{"formula": "Zr4CoNi", "sg": "I422", "xc": "r²SCAN", "ΔHf [eV atom⁻¹]": -0.23}
{"formula": "Ba4YRu3O12", "sg": "Cm", "xc": "r²SCAN", "ΔHf [eV atom⁻¹]": -2.40}
{"formula": "YInI6", "sg": "C2", "xc": "r²SCAN+rVV10", "ΔHf [eV atom⁻¹]": -1.10}
{"formula": "Bi2Cu9Ti12O36", "sg": "P-3", "xc": "r²SCAN+U", "ΔHf [eV atom⁻¹]": -2.37}
{"formula": "LaInSe2", "sg": "R-3m", "xc": "r²SCAN+rVV10", "ΔHf [eV atom⁻¹]": -1.53}
{"formula": "KYbP3O9", "sg": "P-6c2", "xc": "r²SCAN", "ΔHf [eV atom⁻¹]": -2.59}
{"formula": "YCr6Si6", "sg": "Amm2", "xc": "r²SCAN", "ΔHf [eV atom⁻¹]": -0.25}
{"formula": "VMo3", "sg": "Fm-3m", "xc": "r²SCAN", "ΔHf [eV atom⁻¹]": -0.10}
{"formula": "Sr2NiSb2", "sg": "C2/m", "xc": "r²SCAN+rVV10", "ΔHf [eV atom⁻¹]": -0.87}
{"formula": "BaCoZn3", "sg": "Pm-3m", "xc": "r²SCAN", "ΔHf [eV atom⁻¹]": -0.06}
{"formula": "Cs2K3CuSb2", "sg": "R-3m", "xc": "r²SCAN+rVV10", "ΔHf [eV atom⁻¹]": -0.50}
{"formula": "Lu5GaS9", "sg": "P-1", "xc": "r²SCAN", "ΔHf [eV atom⁻¹]": -2.07}
{"formula": "Sc4SnSbN2", "sg": "P-6m2", "xc": "r²SCAN", "ΔHf [eV atom⁻¹]": -1.41}
{"formula": "CsYSeS", "sg": "P-3m1", "xc": "r²SCAN+rVV10", "ΔHf [eV atom⁻¹]": -2.11}
{"formula": "Cs2Pb2Ti2O7", "sg": "P-3m1", "xc": "r²SCAN", "ΔHf [eV atom⁻¹]": -2.41}
{"formula": "Co4AuSe8", "sg": "F-43m", "xc": "r²SCAN", "ΔHf [eV atom⁻¹]": -0.27}
{"formula": "Cs4SrPu3O12", "sg": "Im-3m", "xc": "r²SCAN", "ΔHf [eV atom⁻¹]": -2.59}
{"formula": "Sc5CuAu4", "sg": "P4/mmm", "xc": "r²SCAN", "ΔHf [eV atom⁻¹]": -0.74}
{"formula": "Rb2UO2Cl4", "sg": "C2/m", "xc": "r²SCAN+rVV10", "ΔHf [eV atom⁻¹]": -2.56}
{"formula": "Co3Ni2", "sg": "P4/mmm", "xc": "r²SCAN", "ΔHf [eV atom⁻¹]": 0.00}
{"formula": "Fr3Co2Cl8", "sg": "R-3m", "xc": "r²SCAN+U+rVV10", "ΔHf [eV atom⁻¹]": -1.54}
{"formula": "MoFePt2", "sg": "I4/mmm", "xc": "r²SCAN", "ΔHf [eV atom⁻¹]": -0.27}
{"formula": "ZrCoGa2", "sg": "I4mm", "xc": "r²SCAN", "ΔHf [eV atom⁻¹]": -0.51}
{"formula": "CuAu2Zn", "sg": "I-4m2", "xc": "r²SCAN", "ΔHf [eV atom⁻¹]": -0.14}
{"formula": "CsN3S2O4", "sg": "P2_1/c", "xc": "r²SCAN", "ΔHf [eV atom⁻¹]": -0.77}
{"formula": "LaMg2Ni2", "sg": "I4/mmm", "xc": "r²SCAN", "ΔHf [eV atom⁻¹]": -0.17}
{"formula": "Li2FeW2O8", "sg": "P-1", "xc": "r²SCAN+U", "ΔHf [eV atom⁻¹]": -2.23}
{"formula": "TiRhPdSn", "sg": "I-4m2", "xc": "r²SCAN", "ΔHf [eV atom⁻¹]": -0.66}
{"formula": "KZnFeF6", "sg": "Imma", "xc": "r²SCAN+U", "ΔHf [eV atom⁻¹]": -2.73}
{"formula": "Cm5O4(SeO3)2Cl3", "sg": "C2/m", "xc": "r²SCAN", "ΔHf [eV atom⁻¹]": -2.67}
{"formula": "AgIn2Bi", "sg": "R3m", "xc": "r²SCAN+rVV10", "ΔHf [eV atom⁻¹]": 0.06}
{"formula": "Sr3Rh4As4", "sg": "Pmmm", "xc": "r²SCAN", "ΔHf [eV atom⁻¹]": -0.89}